ZrCdAg₂S₄ (I-42m, tetragonal), -1.5% equibiaxial strain in (100), other strain components zero
functional: PET-MAD-S 1.6 (machine-learned potential)
energy relative to the unstrained cell: 4.243 meV/atom
mean in-plane stress, positive in tension: -1.905 GPa

TiTaGaC (P-3m1), +3% biaxial strain in the (0001) plane
functional: r²SCAN
lattice constant a: 3.179 Å
lattice constant c: 13.21 Å
density: 8.923 g/cm³
mean distance to the nearest neighbour: 2.328 Å
shortest distance from Ta to its first shell of neighbours: 2.191 Å
longest distance from Ta to its first shell of neighbours: 2.191 Å